Crystal; Symmetry; System; Functional; ΔEf without atomic relaxation [eV]; net magnetic moment change Δμ [μ_B]
Pt2Al; #62; neutral point defect V_Al, Al-rich conditions; r2SCAN; 3.36; 0.0